DFT results

ZrSe2S [P2_1/m], at 600 K by r²SCAN+rVV10 => frequency below which heat is carried in 100 nm grains (50%) 66 cm-1, frequency below which heat is carried in 100 nm grains (90%) 186 cm-1
BaCdSbF [P4/nmm], at 300 K by r²SCAN+rVV10 => frequency below which heat is carried in 100 nm grains (50%) 44 cm-1, frequency below which heat is carried in 100 nm grains (90%) 110 cm-1
KCrSnS4 [Pm], at 600 K by DFT (r2SCAN) => frequency below which heat is carried in 100 nm grains (50%) 65 cm-1, frequency below which heat is carried in 100 nm grains (90%) 202 cm-1
In2SiO5 [Pnnm], at 600 K by DFT (r2SCAN) => frequency below which heat is carried in 100 nm grains (50%) 63 cm-1, frequency below which heat is carried in 100 nm grains (90%) 176 cm-1
RuBi4I2 [I4/m], at 300 K by r²SCAN+rVV10 => frequency below which heat is carried in 100 nm grains (50%) 25 cm-1, frequency below which heat is carried in 100 nm grains (90%) 189 cm-1
CaSi2B2O8 [P-1], at 300 K by DFT (r2SCAN) => frequency below which heat is carried in 100 nm grains (50%) 145 cm-1, frequency below which heat is carried in 100 nm grains (90%) 483 cm-1
CrAsTe [P213], at 600 K by DFT (r2SCAN) => frequency below which heat is carried in 100 nm grains (50%) 64 cm-1, frequency below which heat is carried in 100 nm grains (90%) 103 cm-1
Cu3Mg2SbO6 [R-3c], at 600 K by DFT (r2SCAN) => frequency below which heat is carried in 100 nm grains (50%) 115 cm-1, frequency below which heat is carried in 100 nm grains (90%) 299 cm-1